Crystal & Case & Method & Remark & Result \\
\hline
amorphous HfO$_{2}$ surface at a coverage of 6.7 OH per nm² & surface O atom (bonded to 2 Hf, and to Hf of the adsorbate; 1.5 Å below the adsorbate-free surface's top heavy atom) beside the adsorbed product of the step O-H* + O-Hf(C5H5)(NMe2)2* → (O)2Hf(C5H5)(NMe2)* + HNMe2 (earlier: HfCp(NMe2)3 binds at O-H and loses NMe2 as HNMe2), coverage = 0.84/nm2 & HSE06 ΔSCF on r2SCAN+rVV10 geometries & its lab check passed, but had no case like this; one small patch, and a learned potential made the glass; the product may have lower forms & core-level O 1s binding energy (from the vacuum level of the adsorbate-free surface, calibrated to one measured line) 534.57 eV; core-level O 1s binding-energy shift (relative to the substrate's own line) 0.22 eV \\
ZnO(0001) (wurtzite, hydroxylated, 5.6 bridging OH/nm²) & O atom (in HOZn; bonded to H and Zn, and to Zn of the surface) of the adsorbed product of the step O-ZnEt* + OH → O-Zn(OH)* + Et (earlier: ZnEt2 binds at O-H and loses Et as C2H6), coverage = 0.92/nm2 & r2SCAN ΔSCF on r2SCAN+rVV10 geometries & its lab check passed, but had no case like this; the slab has an unscreened polarization field; the slab's own field lowers the top's lines by roughly 0.2 eV against the substrate's; the product may have lower forms & core-level O 1s binding energy (from the vacuum level of the adsorbate-free surface, calibrated to one measured line) 534.80 eV; core-level O 1s binding-energy shift (relative to the substrate's own line) 1.52 eV; initial-state part of the O 1s shift (relative to the substrate's own line) 0.34 eV \\